DFT results

The (118) face of Pt5Cu (No. 139) was studied in r2SCAN, where its E_surf equals 1.8 J/m^2.
The (110) face of Ba2Ti2Si3O12 (No. 198) was studied in r2SCAN (remark: perhaps lowered by a distortion), where its E_surf equals 1.1 J/m^2.
Within r2SCAN+U, MgCoHfO4 (No. 91) is found to have a bulk modulus of 155 GPa.
Within r2SCAN+rVV10, TlPa3O8 (No. 164) is found to have a shear modulus μ of 48 GPa and an E-modulus of 126 GPa.